Computed values

bare bixbyite In2O3(111), surface In atom (bonded to 5 O, and to Cl of the adsorbate; 0.9 Å below the adsorbate-free surface's top heavy atom; one of 2 alike) beside reacted HCl (split into Cl (on In) and H (on O)), coverage 0.56 per nm²; r2SCAN+rVV10 (remark: other products may be lower); minimum bond distance r_min(In–O): 2.12 Å; longest In–O bond length: 2.29 Å; bond length between surface In and adsorbate Cl: 2.65 Å